HSE06+D3(BJ) run on Se vacancy with added 2 H near the interface of amorphous Al2O3 on monolayer WSe2, at a depth of 1.6 Å in single-layer WSe₂ from interface 1 (remark: one site in one model; one charge is only metastable; includes a wider rearrangement of the stack; this method missed its lab check) finished: transition level above valence band of monolayer WSe2 (-2/-3) = 2.08 eV